- In1 N1, Si_{In}, charge +1: r²SCAN distance from Si to N (the 4 nearest N) 1.81 Å, stretching force constant between Si and N (the 4 nearest N) 8.9 eV/Å²